With r2SCAN+rVV10, we obtain for the W_i defect in rocksalt PbSe (Fm-3m) a tungsten Bader net charge at a total defect charge of +4 of 1.18 e and a tungsten Bader net charge at a total defect charge of +3 of 1.04 e.